Calculated properties

WTiCS2 (space group #156) by r2SCAN+rVV10 => density ρ 6.95 g/cm3, decomposition energy ΔEd (compound minus competing phases) 64 meV/atom, cohesive energy 6.41 eV/atom
TaMoGaB2 (space group Pmmn) by DFT-r2SCAN => density ρ 10.67 g/cm3, cohesive energy 6.31 eV/atom, density of states at the Fermi level 0.209 per eV per atom